trivalent silicon defect bonded to three carbon atoms near the interface of SiO2 on the polar faces of 4H-SiC, 0.8 Å into the 4H-SiC from interface 1, the Si face, (0001), of 4H-SiC against SiO2, total charge -1, reaction: Si-H + H in a bond of the channel → bare Si + H2; HISS (remark: one path at one site in one model; the bonds that change differ from those named; an end point may not be fully relaxed; the reactants have a lower arrangement; the same calculation in HSE06 missed its lab check); energy of the initial state relative to the neutral dangling bond alone, H2 in the gas and an electron at the conduction edge of 4H-SiC 0.59 eV
rocksalt magnesium oxide, Ca replacing Mg, charge state q = 0; PBEsol (partly with r2SCAN force constants) + T-matrix and Boltzmann transport (remark: the same calculation in r2SCAN missed its lab check); lattice heat conductivity for 1 × 10¹⁷ defects per cubic centimetre at 300 K 54.2 W/(m K); lattice component of the thermal conductivity at 300 K with 1 × 10¹⁸ defects per cm³ 54.1 W/(m K); lattice thermal conductivity (LTC) with 1 × 10^19 defects/cm^3 at T = 300 K 53.4 W/(m K); 300 K lattice thermal conductivity at a defect density of 1E20 cm-3 48.0 W/(m K); lattice thermal conductivity at 300 K for a defect concentration of 1 × 10²¹ cm⁻³ 31.7 W/(m K)